Computed values

crystal & system & theory & remark & result \\
\hline
monolayer WS$_{2}$ & one impact of a neutral 25 eV Ar atom, incident along the normal, aimed at a point 0.1 Å from the highest W atom, on a line that passes 1.77 Å from S at the top and 1.80 Å from S at the top, slab at 0 K, at the moment of the greatest force on the projectile & r2SCAN molecular dynamics & one trajectory, not a mean & projectile force F$_{proj}$ 25.9 eV/Å; distance from the impinging particle to its closest tungsten neighbor 1.85 Å; projectile depth below the topmost host atom (negative if above) -0.22 Å; projectile kinetic energy 0.24 eV \\
Mo(110), with half a layer of O in threefold hollows (2×1) & one impact of a neutral 35 eV Ar atom, incident along the normal, on a line that passes 0.97 Å from Mo 0.1 Å below the top and 1.70 Å from Mo at the top, slab at 0 K, at the moment of the greatest force on the projectile & r2SCAN molecular dynamics & one trajectory, not a mean & projectile force F$_{proj}$ 53.9 eV/Å; distance from the impinging particle to its closest molybdenum neighbor 1.57 Å; projectile depth below the topmost host atom (negative if above) -1.00 Å; projectile kinetic energy 13.59 eV \\